Computed values

[ωB97M-V//ωB97X-D3(BJ)] gaseous WSCl4, name: tetrachlorosulfidotungsten: weight of W-centered 5d orbitals in the relaxed anion's excess-electron orbital = 70 %, weight of Cl-centered 3p orbitals in the relaxed anion's excess-electron orbital = 27 %, √⟨r²⟩ of the excess-electron orbital at the anion's equilibrium structure = 1.7 Å